DFT results

Compound & Symmetry & Functional & Energy of formation [eV per atom] \\
\hline
Mo2TiS3Se3 & P3m1 & r2SCAN+rVV10 & -0.90 \\